First-principles data

* Fe3As2O8 in No. 2, +2% (001) biaxial strain: HISS magnetization M 0.92 μB/atom
* AlB2-type PuB2 in P6/mmm, +3% uniaxial strain along [0001]: DFT-PBEsol (remark: not the ground state) magnetization M 1.29 μB/atom
* VPtSe3Te in No. 8, +3% biaxial strain in (100), no Poisson relaxation: r²SCAN+D3(BJ) magnetization M 0.17 μB/atom
* OsCl2F6 in No. 148: HSE12 magnetization M 0.22 μB/atom
* MgMnF6 in No. 225, moments alternating up-down-up-down: PBEsol+U magnetization M 0.00 μB/atom
* V3S2Te4 in P3m1, on the lattice of Nb3S2Te4: rev-vdW-DF2 magnetization M 0.31 μB/atom
* MgVI4 in No. 10: BEEF-vdW magnetization M 0.50 μB/atom
* Cr2Fe3Co2 in No. 8: DFT-r2SCAN (remark: doubtful: it relaxed to a cell whose proportions differ from the given one's by over 8%) magnetization M 1.52 μB/atom
* L21 MnPd2In: LDA (VWN) magnetization M 1.04 μB/atom
* Co2PdCu2 in No. 12, parallel spins: OFR2 magnetization M 0.71 μB/atom
* Fe4Co4N in I4/mmm: DFT-r2SCAN magnetization M 1.98 μB/atom
* MnGa4 in No. 229, +1% (110) biaxial strain: DFT-HSE06 (remark: not the ground state) magnetization M 0.18 μB/atom
* CuS2C2O6H6 in No. 2: HSE06+D3(BJ) magnetization M 0.06 μB/atom
* Fe2Pd6Au in No. 69, AFM, alternating (010) planes: DFT-r2SCAN magnetization M 0.00 μB/atom
* VW3S2Se6 in No. 187: r²SCAN+D3(BJ) magnetization M 0.08 μB/atom
* Co2Pt2PdNi in P4mm: PBEsol+SOC magnetization M 0.89 μB/atom
* IrNiAg3Pt2 in No. 8, fixed IrNiCu2Ag3 cell: DFT-r2SCAN magnetization M 0.25 μB/atom
* CoPt2Cu2 in No. 164, ε = +2.4% along [0001], all other strain components zero: OFR2 magnetization M 0.45 μB/atom
* Fe4Co5 in No. 139: DFT-HSE06 magnetization M 2.43 μB/atom
* RbFeGaF6 in No. 149, [0001]–[1-100] shear strain: +1.2%: rSCAN magnetization M 0.44 μB/atom
* iron carbide (Fe3C) in No. 167, up-up-down spin configuration: DFT-r2SCAN magnetization M 0.52 μB/atom; vs experimental value: Fe3C (cementite, Pnma): saturation moment per atom 1.2 μB (291 K, average per Fe atom at 18 C)
* Co2FeSi in No. 123: BEEF-vdW magnetization M 1.09 μB/atom; vs experimental value: Co2FeSi (L2_1 Heusler, Fm-3m): saturation moment per atom 1.5 μB
* Mo2FePt9 in P4/mmm: HSE12 magnetization M 0.78 μB/atom
* MnP2Se2 in No. 164: vdW-DF-cx magnetization M 0.44 μB/atom
* BaPbMnO4 in No. 107: DFT (LDA) magnetization M 0.00 μB/atom
* Ag2NiPbO4 in No. 10, fixed Na2NiPbO4 cell: DFT-HSE06 magnetization M 0.25 μB/atom
* manganese monosulfide (MnS) in No. 119: DFT-r2SCAN magnetization M 0.00 μB/atom
* Mn4FePtNi4 in P4mm, +0.8% biaxial strain in the (001) plane: optB88-vdW magnetization M 1.93 μB/atom
* Mn3PtPdNi7 in Pmmm, at 3 GPa: LDA+SOC magnetization M 1.05 μB/atom
* SmFeGe in P4/nmm: DFT-r2SCAN magnetization M 2.82 μB/atom
* VCo in No. 221, -1.5% strain applied along the [111] axis: DFT-r2SCAN magnetization M 0.98 μB/atom
* Mn3Fe4Co in P2/m: BEEF-vdW magnetization M 1.74 μB/atom